{"compound": "ordered Mo0.5W0.5C", "space_group": "P-3m1", "method": "PET-OMAD-S (machine-learned potential)", "polycrystalline shear modulus in the Voigt-Reuss-Hill approximation [GPa]": 249.5, "Young's modulus (Voigt–Reuss–Hill average) [GPa]": 607.6, "elastic modulus C11 [GPa]": 607.1, "elastic modulus C12 [GPa]": 188.3, "elastic modulus C13 [GPa]": 217.4, "elastic modulus C33 [GPa]": 803.1}